Computed values

| compound | symmetry | case | functional | volume [Å³/atom] |
|---|---|---|---|---|
| In3AlAs3P | R3m | - | HSE06 hybrid DFT | 26.3 |
| germanous oxide | #198 | - | vdW-DF-cx | 14.5 |
| NaRhTe2 (sodium rhodium telluride) | #166 | - | PET-MAD-S 1.6 (machine-learned potential) | 25.1 |
| Pb2SSe | #141 | at 2 GPa | DFT-LDA | 25.4 |
| Mg-Li-Ag compound Mg2LiAg | #225 | - | GGA-PBEsol | 18.0 |
| NaMg4SbBi2 | P4/mmm | - | SevenNet-l3i5 (machine-learned potential) | 31.1 |
| Sr-In-Ag-Pd compound SrIn4AgPd2 | #71 | - | PET-OMat-S (machine-learned potential) | 23.2 |
| BeCu2GeSe3S | #8 | - | r2SCAN meta-GGA | 19.5 |